At the r2SCAN + defect scattering theory level, $\mathrm{Bi_{Mo}}$ in molybdenum (space group #229) shows a dilute-limit defect resistivity per at.% of 7.47 μΩ cm per at.%. At the transition-state theory on r2SCAN+rVV10 level, the reaction O-[C5H13O2Si]* + Mo(NtBu)2(NMe2)2 → O-Mo(NtBu)2(NMe2)* + [C5H13O2Si]NMe2 (Mo(NtBu)2(NMe2)2 = bis(tert-butylimido)bis(dimethylamido)molybdenum) at a full inhibitor layer of trimethoxy(propyl)silane (bound by Si(nPr)(OMe)3 + H* → SiC5H13O2* + CH4O; 2.8 per nm²) on amorphous SiO$_{2}$ with 4.1×10¹⁴ OH/cm² (surface cell area 1.45 nm², p = 10 Pa) (remark: not checked against measurements; from a constrained structure, not a true saddle; one patch of a glass that a learned potential made; the slab has a lower form; with estimated vibrations) shows an E$_{a}$(from adsorbed state, 250 °C) in the Arrhenius rate law of 4.75 eV, a log10 of the pre-exponential factor for the reaction from the adsorbed state in s⁻¹ at 250 °C of 7.8, a log10 of the rate constant from the adsorbed state in s⁻¹ at 250 °C of -37.9 and a log10 of the probability of reaction per gas-surface collision at 250 °C of -50.8. At the r2SCAN+rVV10//rev-vdW-DF2 level, the reaction RuCp(CO)* → Ru(Cp)* + CO* on Ru(10-11) (remark: the same calculation in rev-vdW-DF2 missed its lab check) shows an energy barrier for the surface reaction from the adsorbed initial state of 0.54 eV. At the harmonic transition-state theory on optB88-vdW//rev-vdW-DF2 level, formation of cyclo[C(O)CH$_{2}$CHCHCHCHCH$_{2}$CH]* and H* from cyclo[C(O)CH$_{2}$CHCHCHCH$_{2}$CH$_{2}$CH]* on the Cu(111) facet (remark: the same calculation in rev-vdW-DF2 missed its lab check on barriers) shows a log₁₀ of the forward rate constant k$_{f}$ (s⁻¹) at 200 °C of 5.9, a log₁₀ of the forward rate constant k$_{f}$ (s⁻¹) at 300 °C of 7.2, a log₁₀ of the forward rate constant k$_{f}$ (s⁻¹) at 400 °C of 8.2 and a log10 of the reverse reaction rate per site in s⁻¹ at unit coverages and 300 °C of 8.5. At the LAK + Boltzmann transport with a constant mean free path level, rock-salt titanium nitride (space group #225) (DFT-r2SCAN optimised crystal structure) (remark: not checked against measurements) shows an orbital MR (B ⊥ I, Bλ = 100 T nm, three-axis average) of 0.24 %, an orbital MR (B ⊥ I, Bλ = 1000 T nm, three-axis average) of 7.8 %, an ordinary (orbital) longitudinal magnetoresistance averaged over three axes at a field–mean-free-path product of 100 T nm of 0.10 % and an ordinary (orbital) longitudinal magnetoresistance averaged over three axes at a field–mean-free-path product of 1000 T nm of 2.0 %. According to rev-vdW-DF2, CH3C(CH)O adsorbed on Si-terminated CoSi2(111) has a net charge of the adsorbed species by Bader analysis of -1.18 e, a ΔΦ (after minus before adsorption) at one adsorbate per 1.12 nm² of -0.74 eV and a highest harmonic vibrational frequency of the adsorbate of 3057 cm-1. At the PBEsol + Boltzmann transport with a constant relaxation time level, Ga$_{2}$Zr (space group #65) (geometry optimized at the r²SCAN level, axis convention a < c < b) (remark: the same calculation in r2SCAN missed its lab check on Hall coefficients for a constant mean free path; a component's sign depends on the scattering that is assumed) shows an ordinary low-field Hall coefficient R$_{H}$ for B ∥ a at 295 K (negative for electrons) of -4.00 ×10⁻¹⁰ m³/C, an ordinary low-field Hall coefficient R$_{H}$ for B ∥ b at 295 K (negative for electrons) of 2.71 ×10⁻¹⁰ m³/C, an ordinary Hall coefficient R$_{0}$ in the low-field limit (T = 295 K, H ∥ c, negative for electrons) of 2.61 ×10⁻¹⁰ m³/C and an ordinary ⟨R$_{H}$⟩ (295 K, B → 0, orientation average) of 0.441 ×10⁻¹⁰ m³/C. At the r2SCAN+rVV10 level, the etch step (*C)3SiF + HF(g) + H2O(g) → (*C)2SiF2 + *CH + H2O(g) (HF breaking the Si-C back bond, with H2O as the proton's relay) on (0001) face of 4H-SiC with one hydrogen atom bonded to every surface silicon atom (lateral cell size: 0.98 nm²) (remark: on the hexagonally stacked one of this polytype's two terraces) shows a Δμ per cell along the outward normal (final minus initial surface, any gaseous product removed) of -0.03 e Å.